* SrCaCuGe2Si in Fmmm, neutral Ge interstitial, 24-atom cell, from the pure elements: SevenNet-l3i5 (machine-learned potential) defect formation enthalpy ΔHf 0.78 eV
* Hf3Zr7Ga3Sb3 in P-62m, neutral Zr-on-Hf antisite, 32-atom cell, from the pure elements: SG4 (remark: doubtful: it includes the strain energy of another functional's geometry) defect formation enthalpy ΔHf -0.32 eV
* ordered Mg0.5Zn0.5S in #33, neutral Zn_Mg center, 32-atom simulation cell, with respect to the elemental phases: HSE06 hybrid DFT defect formation enthalpy ΔHf 1.23 eV
* Hf2TaNb3N6 in #156, neutral V_N center (site 3 of 6), 48-atom simulation cell, with respect to the elemental phases: DFT (PBEsol) defect formation enthalpy ΔHf 3.19 eV
* Ta3MoAs4P4 in Cm, neutral As vacancy (site 2 of 4), 36-atom cell, from the pure elements: DFT (PBEsol) defect formation enthalpy ΔHf 1.57 eV
* Sc6IrSb2 in P31m, neutral Sb vacancy, 27-atom cell, from the pure elements: HSE06 hybrid DFT (remark: doubtful: it includes the strain energy of another functional's geometry) defect formation enthalpy ΔHf 3.82 eV
* Rb3LuP2O8 in #164, neutral V_Rb center (7-fold site), 42-atom simulation cell, with respect to the elemental phases: DFT (PBEsol) defect formation enthalpy ΔHf 4.14 eV
* Ta5W in #65, neutral V_Ta center (next to 12 Ta and 2 W), 24-atom host supercell, Ta-rich regime: DFT (PBEsol) defect formation enthalpy ΔHf 3.65 eV
* RbMg4Sb3 in #166, neutral V_Sb center (8-fold site), 32-atom simulation cell, with respect to the elemental phases: DFT-LDA defect formation enthalpy ΔHf 2.78 eV
* TaMo10 in C2/m, neutral Mo vacancy (site 4 of 5), 33-atom cell, Ta-rich: r2SCAN meta-GGA defect formation enthalpy ΔHf 3.49 eV
* AgInBi in #216, neutral V_Ag center, 24-atom simulation cell, with respect to the elemental phases: DFT (PBEsol) defect formation enthalpy ΔHf 0.12 eV
* Mg2Cd3ZnTe6 in #115, neutral V_Mg center, 24-atom simulation cell, with respect to the elemental phases: SevenNet-l3i5 (machine-learned potential) defect formation enthalpy ΔHf 2.56 eV
* GaAlPSb in #6, neutral V_P center (site 2 of 3), 24-atom simulation cell, with respect to the elemental phases: DFT-LDA (remark: doubtful: it includes the strain energy of another functional's geometry) defect formation enthalpy ΔHf 3.46 eV
* In2GaAl3Sb6 in P1, neutral In vacancy, 36-atom cell, from the pure elements: PET-OMAD-S (machine-learned potential) defect formation enthalpy ΔHf 2.22 eV
* HfIrCu4 in #216, neutral Cu_Ir center, 24-atom simulation cell, with respect to the elemental phases: r²SCAN+SOC (remark: doubtful: it includes the strain energy of another functional's geometry) defect formation enthalpy ΔHf 0.79 eV
* Ti3Fe2Al in #123, neutral Fe_Ti center (13-fold site), 24-atom simulation cell, with respect to the elemental phases: mBEEF (remark: doubtful: it includes the strain energy of another functional's geometry) defect formation enthalpy ΔHf 0.37 eV
* ordered ScSe0.25S0.75 in #65, neutral V_Se center, 32-atom simulation cell, with respect to the elemental phases: HSE06 hybrid DFT (remark: doubtful: it includes the strain energy of another functional's geometry) defect formation enthalpy ΔHf 3.68 eV
* HfTiSb in P4/nmm, neutral Hf-on-Sb antisite, 24-atom cell, from the pure elements: DFT (PBEsol) defect formation enthalpy ΔHf 3.59 eV
* MgSc4Ag5 in #123, neutral Mg_Sc center (site 2 of 2), 40-atom simulation cell, with respect to the elemental phases: DFT (PBEsol) defect formation enthalpy ΔHf 0.09 eV
* Sc6IrO12 in #148, neutral H_i center, 38-atom simulation cell, with respect to the elemental phases: DFT (PBEsol) defect formation enthalpy ΔHf -0.77 eV
* Na2PbMnBr6 in #146, neutral V_Br center (site 2 of 2), 30-atom simulation cell, with respect to the elemental phases: r²SCAN+rVV10 (remark: doubtful: it includes the strain energy of another functional's geometry) defect formation enthalpy ΔHf 3.50 eV
* GaAlNP in #8, neutral V_Ga center (next to 2 N), 36-atom simulation cell, with respect to the elemental phases: HSE06 hybrid DFT (remark: doubtful: it includes the strain energy of another functional's geometry) defect formation enthalpy ΔHf 3.53 eV
* Ba2Mg6Ge3 in #157, neutral V_Mg center (10-fold site), 33-atom simulation cell, with respect to the elemental phases: PET-OMAD-S (machine-learned potential) defect formation enthalpy ΔHf 1.14 eV
* YIrBi in #157, neutral V_Bi center, 27-atom simulation cell, with respect to the elemental phases: PET-MAD-S 1.6 (machine-learned potential) defect formation enthalpy ΔHf 2.21 eV
* La2Ir4CuSi3 in P-4m2, neutral Si vacancy (4-fold site), 30-atom cell, from the pure elements: DFT (PBEsol) defect formation enthalpy ΔHf 2.58 eV
* WMo3S2Te6 in Pm, neutral Mo vacancy (site 1 of 3), 24-atom cell, from the pure elements: HSE06+D3(BJ) (remark: doubtful: it includes the strain energy of another functional's geometry) defect formation enthalpy ΔHf 3.01 eV
* ZnGa2SnN4 in #82, neutral Sn_Zn center, 40-atom simulation cell, with respect to the elemental phases: AM05 (remark: doubtful: it includes the strain energy of another functional's geometry) defect formation enthalpy ΔHf 2.67 eV
* MnPd2Ga in #139, neutral Pd_Mn center, 32-atom simulation cell, with respect to the elemental phases: SevenNet-l3i5 (machine-learned potential) defect formation enthalpy ΔHf -0.11 eV
* Ba2GaAl4Si3 in P-4m2, neutral Ba-on-Ga antisite, 40-atom cell, from the pure elements: r2SCAN meta-GGA (remark: doubtful) defect formation enthalpy ΔHf 3.59 eV
* CaZr2Pd9 in #123, neutral V_Zr center, 24-atom simulation cell, with respect to the elemental phases: DFT (PBEsol) defect formation enthalpy ΔHf 5.50 eV
* BaCaZnTe3 in #63, neutral Ba_Ca center, 36-atom simulation cell, with respect to the elemental phases: DFT (PBEsol) defect formation enthalpy ΔHf 0.19 eV
* K2Li2HfSe4 in #12, neutral V_K center, 27-atom simulation cell, with respect to the elemental phases: HSE06 hybrid DFT (remark: doubtful: it includes the strain energy of another functional's geometry) defect formation enthalpy ΔHf 3.34 eV